Simulation summary

| compound | system | functional | remark | result |
|---|---|---|---|---|
| breaking of the Si-N bond by F⁻(aq) in silicon nitride modeled as the cluster SiF₃-NHSiH₃ | 3 added explicit waters, c(etchant) = 1 mol/L, along the associative path | r²SCAN-D4/SMD//B3LYP-D4 | this method missed its lab check | free energy of the Si–N bond-breaking transition state TS4 relative to the isolated reactants at 25 °C -37.5 kJ/mol; ΔG of the product complex vs. separated reactants (25 °C) -56.5 kJ/mol |
| amorphous Ga-Zn oxide (Ga:Zn = 1:2) | Zn atom (bonded to 4 O; 3.45 Å from the defect) at an O vacancy holding one H (charge +1; as H on metal; the missing O was bonded to 2 Ga and 1 Zn; nearest metals Ga at 1.8 Å, Zn at 1.9 Å, Zn at 2.5 Å, Ga at 3.2 Å and Zn at 3.6 Å) | LAK on r²SCAN geometries | such values missed their lab check; a learned potential made the glass; includes a lasting rearrangement of the glass | nuclear quadrupole coupling constant C_Q of ⁶⁷Zn -17.8 MHz |
| gas-phase dissociative ionization e⁻ + ZnEt(OH) → Zn(OH)⁺ + C2H5 + 2 e⁻ | - | ωB97M-V//ωB97X-D3(BJ) | not checked against measurements | thermochemical threshold at 0 K 11.63 eV |
| Si | N on a lattice site neighboring Ge on a lattice site, charge 0, spin 1/2, about C3v symmetry, nucleus: Si with 3 Si at 2.34 to 2.35 Å and 1 Ge at 2.37 Å, 2.37 Å from the atom with the most spin, mean of 3 alike | DD-PBE0 on HSE06 geometries | sensitive to the k-mesh; the isotropic part lacks core polarization | Si-29 contact hyperfine constant 5.37 MHz; anisotropic part b of the silicon-29 hyperfine interaction (where A∥ = a + 2b) -2.63 MHz |